Calculated properties

We ran DFT (PBEsol) on FeReAu2Ga4 (#25) (1 + 1 superlattice) and found that its mean atomic volume is 15.3 Å3/atom.
When chalcopyrite magnesium silicon phosphide is calculated with r2SCANh, the calculated band gap Eg is 2.08 eV. As measured, it has a band gap of 2.03 eV (chalcopyrite).
We ran LAK on Ba2FeRuO6 (#225) and found that its maximum local spin moment is 4.085 μB.
We ran r2SCAN meta-GGA on Ti2AlO (#194) and found that its E_form is -1.61 eV/atom.